Computed values

- Cu2Sb (P4/nmm), Fe substituting for Cu (12-fold site), 1 in 16: SevenNet-l3i5 (machine-learned potential) substitution energy 0.49 eV
- CdSiN2 (R3m), Cu substituting for Cd, 1 in 7: LDA (remark: doubtful: it includes the strain energy of another functional's geometry) substitution energy 0.06 eV
- tetragonal Y₂EuSe₄ (I4̄2d, No. 122), Sr substitutional on Y, 1/8 substitution: PBE substitution energy 0.04 eV
- Al₆Te₂SSe₃, Sb substitutional on Se (site 2 of 2) in a sheet, 1/9 substitution: SevenNet-l3i5 (machine-learned potential) substitution energy 1.71 eV
- trigonal Al₂Nb₃TiC₂ (P3m1, No. 156), P substitutional on C (next to 6 Nb), 1/8 substitution: PET-OMAD-S (machine-learned potential) substitution energy 1.35 eV
- triclinic Al₄Ga₄As₃Sb₅ (P1, No. 1), Sn substitutional on Ga (site 1 of 4), 1/8 substitution: r²SCAN+D3(BJ)+SOC (remark: doubtful: it includes the strain energy of another functional's geometry) substitution energy 0.96 eV
- hexagonal HgCsSb (P6₃/mmc, No. 194), Te substitutional on Sb, 1/8 substitution: MACE-MPA-0 (machine-learned potential) substitution energy -0.60 eV
- tetragonal CdHgSTe (P4̄m2, No. 115), P substitutional on S, 1/8 substitution: revPBE+D3(BJ) (remark: doubtful: it includes the strain energy of another functional's geometry) substitution energy 1.72 eV
- La3Al11 (C2/m), Zn substituting for Al (12-fold site), 1 in 22: PBEsol substitution energy 0.12 eV
- rhombohedral ordered InP₀.₂₅As₀.₇₅ (R3m, No. 160), Se substitutional on As (site 1 of 3), 1/12 substitution: PET-OMat-S (machine-learned potential) substitution energy -0.54 eV
- CsCl-type nickel monoaluminide, Co substitutional on Ni, 1/16 substitution: SevenNet-l3i5 (machine-learned potential) substitution energy 0.08 eV
- beta-H₂CdO₂, F substitutional on O, at a (0001) biaxial strain of -1.6% (ordered structure's axes), site fraction 1/12: PBE+D3(BJ) substitution energy -0.03 eV